Simulation summary

1. CoZnAl$_2$ (space group P4/mmm, no. 123): DFT-r2SCAN density 5.54 g/cm³, energy above competing phases 106 meV/atom, cohesive energy 3.57 eV/atom, states at Fermi level 0.34 per eV per atom
2. CrB$_2$O$_6$ (space group I4$_1$, no. 80): DFT-HSE06 calculated least direct gap 4.24 eV
3. KMoF$_4$ (space group P4/mbm, no. 127): DFT-r2SCAN magnetic moment 0.0 μB per atom
4. wurtzite CdS (space group P63mc): r2SCANh formation energy -0.8 eV per atom; vs observed: formation enthalpy = -161.9 kJ/mol (hexagonal)
5. Eu$_2$TiWO$_6$ (space group Fm$\bar{3}$m, no. 225): DFT-r2SCAN (remark: the magnetic order is undecided) largest atomic moment 6.78 μB, magnetisation 1.31 T, size of the spin polarisation at Fermi level 16 %, lead of parallel spins over the best other order -4 meV per magnetic atom
6. Cr3O2 (space group C2/m): r2SCAN+U formation energy -1.3 eV per atom
7. Sr2FeO3Br (space group P4/nmm): r2SCAN+rVV10 magnetic moment 0.0 μB per atom
8. KCaSb (space group F-43m): r2SCAN+rVV10 formation energy -0.8 eV per atom
9. NaH2S2O7F (space group P-1): r2SCAN+rVV10 volume 13 Å³ per atom
10. La$_4$IBrCl$_4$ (space group Cm, no. 8): r2SCAN+rVV10 formation energy -2.1 eV per atom
11. Mn(SO$_4$)F (space group C2/c, no. 15): DFT-r2SCAN volume 12 Å³ per atom
12. Ca$_9$Ge (space group P$\bar{3}$1m, no. 162): DFT-r2SCAN density 1.75 g/cm³, energy above competing phases 90 meV/atom, cohesive energy 2.39 eV/atom, states at Fermi level 0.64 per eV per atom
13. Tl$_2$Ra$_2$O$_5$ (space group Pbam, no. 55): DFT-r2SCAN mass that the first step gives off as O2 1.1 %
14. LiMoF$_4$ (space group Cmmm, no. 65): DFT-r2SCAN largest atomic moment 1.68 μB, magnetisation 0.49 T
15. TaOsGa$_2$ (space group Cmcm, no. 63): DFT-r2SCAN magnetic moment 0.0 μB per atom
16. SrOs$_2$O$_6$ (space group C2/m, no. 12): DFT-r2SCAN largest atomic moment 0.93 μB, magnetisation 0.00 T, lead of parallel spins over the best other order -152 meV per magnetic atom